Computed values

Within HISS+SOC, Ba2Ag2SeTeBr2 (P4mm, tetragonal) is found to have a stiffness matrix element C13 of 25.93 GPa, a stiffness matrix element C33 of 40.68 GPa, a stiffness matrix element C44 of 14.14 GPa, a ν (Hill average) of 0.323, a longitudinal sound speed in the polycrystalline material of 2.925 km/s and a vt (polycrystal) of 1.496 km/s.
CaAu2AgZn2 (P-3m1) (-3% biaxial strain in the (0001) plane) was studied in MACE-MPA-0 (machine-learned potential), where its lowest q = 0 optical phonon frequency ν_opt (minus sign if imaginary) equals 54.45 cm^-1.
Within PBEsol, CaRhSi5 (P4/mmm, tetragonal) (remark: without LO-TO splitting) is found to have a top zone-centre optical mode of 348 cm^-1.
Within r2SCAN+D3(BJ), Zr3S5Se (R3, rhombohedral) is found to have a formation energy of -1.8 eV/atom.